Calculated properties

- Pb3CdSeTe3 [Pmmm], -3.6% uniaxial strain along [010], other dimensions held: GGA-PBEsol calculated band gap 0.0 eV
- HfZrSn2Se8 (hafnium zirconium tin selenide), two-dimensional crystal, +1.5% biaxial strain in its plane: LDA (VWN) calculated band gap 0.0 eV
- ordered AlAs0.5Sb0.5 [P-4m2], +2% uniaxial strain along [110], other dimensions held: PBE+D3(BJ) calculated band gap 0.6 eV
- Cr2WMoS8 (chromium tungsten molybdenum sulfide) [P3m1]: PBE+D3(BJ) (remark: doubtful) calculated band gap 0.2 eV